Computed values

When n-type conduction in WMo3Te2Se6 in P3m1, No. 156 is calculated with HSE06 with spin–orbit coupling, the Seebeck coefficient at 600 K (doping 1e+18 per cm³) is -598 μV/K, the Seebeck coefficient at 600 K (doping 1e+19 per cm³) is -404 μV/K, the Seebeck coefficient at 600 K (doping 1e+20 per cm³) is -216 μV/K and the Seebeck coefficient at 600 K (doping 1e+21 per cm³) is -93 μV/K.

When electrons in KB5O6(OH)4·2H2O in Aea2 is calculated with HSE06 with spin–orbit coupling, the Seebeck coefficient at 900 K (doping 1e+18 per cm³) is -570 μV/K, the Seebeck coefficient at 900 K (doping 1e+19 per cm³) is -372 μV/K and the Seebeck coefficient at 900 K (doping 1e+20 per cm³) is -185 μV/K.

When SbOF3 in P-1, No. 2 is calculated with r2SCAN+rVV10, the mean on site force constant (Sb) is 708 N/m, the mean on site force constant (O) is 287 N/m and the mean on site force constant (F) is 167 N/m.

We ran r2SCAN on TlCuPO4 in C2/c, No. 15 (at 600 K) and found that its cubic forces at classical thermal displacements percent of harmonic is 21, its four phonon percent of heat carrying phonons scattering is 33 and its tunnelling percent of conductivity is 51.

When KBPO4F in Cc, No. 9 is calculated with r2SCAN, the computed least direct gap is 7.09 eV.

When BiInS in C2/m, No. 12 is calculated with HSE06 with spin–orbit coupling, the undoped carriers of each sign (300 K) is 2.4e+15 per cm³, the undoped carriers of each sign (600 K) is 4.4e+17 per cm³ and the undoped carriers of each sign (900 K) is 3.4e+18 per cm³.

We ran r2SCAN on chalcopyrite MgSiAs2 and found that its mean linear thermal expansion (100 K) is 0.9 ppm/K, its mean linear thermal expansion (200 K) is 3.8 ppm/K, its mean linear thermal expansion (300 K) is 5.0 ppm/K, its mean linear thermal expansion (400 K) is 5.5 ppm/K, its mean linear thermal expansion (500 K) is 5.7 ppm/K and its mean linear thermal expansion (700 K) is 5.9 ppm/K.

When CdSbS2Br in C2/m, No. 12 is calculated with r2SCAN, the static permittivity is 34.

We ran r2SCAN+rVV10 on BaSr2Sb2 in P-3m1, No. 164 and found that its energy above hull is 7 meV/atom, its cohesive energy is 3.60 eV/atom, its density is 4.39 g/cm³ and its formation energy with spin-orbit coupling is -1.265 eV/atom.

When TmNi4In in F-43m, No. 216 is calculated with r2SCAN, the resistivity rise at 300 K is 0.36 % per K, the resistivity at 77 K is 3.6 μΩ cm, the resistivity of 8nm wire along best of three axes at 300 K is 36 μΩ cm, the current weighted mean free path at 300 K is 5.5 nm, the Drude lifetime at 300 K is 17 fs and the electronic thermal conductivity by Wiedemann Franz at 300 K is 31 W/(m K).

When hole carriers in LiSr2SiO4F in P2_1/m, No. 11 is calculated with r2SCAN with spin–orbit coupling, the Seebeck coefficient at 300 K (doping 1e+18 per cm³) is 674 μV/K, the Seebeck coefficient at 300 K (doping 1e+19 per cm³) is 476 μV/K, the Seebeck coefficient at 300 K (doping 1e+20 per cm³) is 280 μV/K and the Seebeck coefficient at 300 K (doping 1e+21 per cm³) is 104 μV/K.

We ran r2SCAN with spin–orbit coupling on hole carriers in ordered CaSe0.5S0.5 in P4/nmm, No. 129 and found that its Seebeck coefficient at 600 K (doping 1e+18 per cm³) is 577 μV/K, its Seebeck coefficient at 600 K (doping 1e+19 per cm³) is 380 μV/K, its Seebeck coefficient at 600 K (doping 1e+20 per cm³) is 198 μV/K and its Seebeck coefficient at 600 K (doping 1e+21 per cm³) is 68 μV/K.

We ran r2SCAN with spin–orbit coupling on n-type conduction in K2AgVS4 in Fddd, No. 70 (remark: The undoped crystal's own electrons and holes change the coefficient by 10 μV/K or more up to 10¹⁸ per cm³ at 900 K, and the second set's often at heavier doping and lower temperature too. Those values hang on the gap, and on giving electrons and holes the same relaxation time. r2SCAN usually makes a gap too narrow. HSE06 gives these bands a gap of 2.31 eV; The electrons are so heavy that they may hop rather than move in bands, which the calculation assumes) and found that its Seebeck coefficient at 600 K (doping 1e+18 per cm³) is -795 μV/K, its Seebeck coefficient at 600 K (doping 1e+19 per cm³) is -596 μV/K, its Seebeck coefficient at 600 K (doping 1e+20 per cm³) is -399 μV/K and its Seebeck coefficient at 600 K (doping 1e+21 per cm³) is -208 μV/K.

We ran r2SCAN on Bi2TiO5 in C2/c, No. 15 and found that its electronic permittivity is 5.01, its ionic permittivity is 30.0, its refractive index is 2.24, its birefringence is 0.025, its reflectance below the gap is 0.146 and its electronic polarisability is 17.7 Å³ per formula unit.

When Rb2W3O9(TeO3) in P31c, No. 159 (at 300 K) is calculated with r2SCAN, the lattice thermal conductivity within one 100 nm grain (a) is 1.4 W/(m K), the lattice thermal conductivity within one 100 nm grain (b) is 1.4 W/(m K) and the lattice thermal conductivity within one 100 nm grain (c) is 0.51 W/(m K).

We ran r2SCAN with spin–orbit coupling on hole carriers in Li5SbO5 in C2/m, No. 12 and found that its highest power factor over relaxation time (300 K) is 37 ×10¹⁰ W/(m K² s), its highest power factor over relaxation time (600 K) is 59 ×10¹⁰ W/(m K² s) and its highest power factor over relaxation time (900 K) is 66 ×10¹⁰ W/(m K² s).